{"compound": "Heusler Rh2NiSn", "method": "r²SCAN", "average partial charge on rhodium by Bader partitioning [e]": -0.55, "average partial charge on nickel by Bader partitioning [e]": 0.28, "average partial charge on tin by Bader partitioning [e]": 0.81}
{"compound": "Li4Sc3PaS8", "space_group": "R-3m", "method": "r²SCAN", "average partial charge on lithium by Bader partitioning [e]": 0.91, "average partial charge on scandium by Bader partitioning [e]": 1.82, "average partial charge on protactinium by Bader partitioning [e]": 2.14, "average partial charge on sulfur by Bader partitioning [e]": -1.40}
{"compound": "MgCoFeO4", "space_group": "P4122", "method": "r2SCAN+U", "average partial charge on magnesium by Bader partitioning [e]": 1.75, "average partial charge on cobalt by Bader partitioning [e]": 1.52, "average partial charge on iron by Bader partitioning [e]": 1.92, "average partial charge on oxygen by Bader partitioning [e]": -1.30}
{"compound": "MnFe2Al3", "space_group": "Pmmm", "method": "r²SCAN", "average partial charge on manganese by Bader partitioning [e]": -0.52, "average partial charge on iron by Bader partitioning [e]": -0.93, "average partial charge on aluminum by Bader partitioning [e]": 0.79}
{"compound": "NiPd4Au", "space_group": "Pmmm", "method": "r²SCAN", "average partial charge on nickel by Bader partitioning [e]": 0.40, "average partial charge on palladium by Bader partitioning [e]": -0.07, "average partial charge on gold by Bader partitioning [e]": -0.13}
{"compound": "Na4Ce3TbS8", "space_group": "R-3m", "method": "r²SCAN", "average partial charge on sodium by Bader partitioning [e]": 0.87, "average partial charge on cerium by Bader partitioning [e]": 1.87, "average partial charge on terbium by Bader partitioning [e]": 1.97, "average partial charge on sulfur by Bader partitioning [e]": -1.38}
{"compound": "Y5Co2Al", "space_group": "I4/mcm", "method": "r²SCAN", "average partial charge on yttrium by Bader partitioning [e]": 1.29, "average partial charge on cobalt by Bader partitioning [e]": -1.97, "average partial charge on aluminum by Bader partitioning [e]": -2.50}
{"compound": "SrNiN", "space_group": "P4/mmm", "method": "r²SCAN", "average partial charge on strontium by Bader partitioning [e]": 1.42, "average partial charge on nickel by Bader partitioning [e]": 0.04, "average partial charge on nitrogen by Bader partitioning [e]": -1.46}
{"compound": "NpNCl", "space_group": "R-3m", "method": "r2SCAN+rVV10", "average partial charge on neptunium by Bader partitioning [e]": 2.18, "average partial charge on nitrogen by Bader partitioning [e]": -1.51, "average partial charge on chlorine by Bader partitioning [e]": -0.67}
{"compound": "Ni2Pd13", "space_group": "P-1", "method": "r²SCAN", "average partial charge on nickel by Bader partitioning [e]": 0.43, "average partial charge on palladium by Bader partitioning [e]": -0.07}
{"compound": "Ca2FeMoO6", "space_group": "P2_1/c", "method": "r2SCAN+U", "average partial charge on calcium by Bader partitioning [e]": 1.61, "average partial charge on iron by Bader partitioning [e]": 1.91, "average partial charge on molybdenum by Bader partitioning [e]": 2.65, "average partial charge on oxygen by Bader partitioning [e]": -1.30}
{"compound": "IrMoTe4", "space_group": "P1", "method": "r2SCAN+rVV10", "average partial charge on iridium by Bader partitioning [e]": -0.43, "average partial charge on molybdenum by Bader partitioning [e]": 0.77, "average partial charge on tellurium by Bader partitioning [e]": -0.08}
{"compound": "Co2RhPt9", "space_group": "P4/mmm", "method": "r²SCAN", "average partial charge on cobalt by Bader partitioning [e]": 0.79, "average partial charge on rhodium by Bader partitioning [e]": 0.31, "average partial charge on platinum by Bader partitioning [e]": -0.21}
{"compound": "PaPuBr6", "space_group": "C2/m", "method": "r2SCAN+rVV10", "average partial charge on protactinium by Bader partitioning [e]": 2.23, "average partial charge on plutonium by Bader partitioning [e]": 1.72, "average partial charge on bromine by Bader partitioning [e]": -0.66}
{"compound": "CoPt5", "space_group": "C2/m", "method": "r²SCAN", "average partial charge on cobalt by Bader partitioning [e]": 0.73, "average partial charge on platinum by Bader partitioning [e]": -0.15}
{"compound": "Li2CeBiSe4", "space_group": "P2/m", "method": "r²SCAN", "average partial charge on lithium by Bader partitioning [e]": 0.91, "average partial charge on cerium by Bader partitioning [e]": 1.79, "average partial charge on bismuth by Bader partitioning [e]": 1.18, "average partial charge on selenium by Bader partitioning [e]": -1.20}
{"compound": "V3PtC", "space_group": "R-3m", "method": "r²SCAN", "average partial charge on vanadium by Bader partitioning [e]": 1.29, "average partial charge on platinum by Bader partitioning [e]": -1.87, "average partial charge on carbon by Bader partitioning [e]": -1.99}
{"compound": "Ce2GeNbN5", "space_group": "Cmc2_1", "method": "r²SCAN", "average partial charge on cerium by Bader partitioning [e]": 1.91, "average partial charge on germanium by Bader partitioning [e]": 1.99, "average partial charge on niobium by Bader partitioning [e]": 2.26, "average partial charge on nitrogen by Bader partitioning [e]": -1.61}
{"compound": "C23H28NO3P", "space_group": "P1", "method": "r2SCAN+rVV10", "average partial charge on carbon by Bader partitioning [e]": 0.07, "average partial charge on hydrogen by Bader partitioning [e]": 0.02}
{"compound": "Ba2CoSbO6", "space_group": "C2/m", "method": "r2SCAN+U", "average partial charge on barium by Bader partitioning [e]": 1.62, "average partial charge on cobalt by Bader partitioning [e]": 1.60, "average partial charge on antimony by Bader partitioning [e]": 2.97, "average partial charge on oxygen by Bader partitioning [e]": -1.30}
{"compound": "Ce2CuS4", "space_group": "P21/m", "method": "r²SCAN", "average partial charge on cerium by Bader partitioning [e]": 1.89, "average partial charge on copper by Bader partitioning [e]": 0.49, "average partial charge on sulfur by Bader partitioning [e]": -1.07}
{"compound": "C18H8N2", "space_group": "P21/c", "method": "r2SCAN+rVV10", "average partial charge on hydrogen by Bader partitioning [e]": 0.06}
{"compound": "Rb2Ag2UTe4", "space_group": "C2/m", "method": "r2SCAN+rVV10", "average partial charge on rubidium by Bader partitioning [e]": 0.78, "average partial charge on silver by Bader partitioning [e]": 0.09, "average partial charge on uranium by Bader partitioning [e]": 1.79, "average partial charge on tellurium by Bader partitioning [e]": -0.88}
{"compound": "C20H18FeO", "space_group": "P2_1", "method": "r2SCAN+rVV10", "average partial charge on hydrogen by Bader partitioning [e]": 0.05}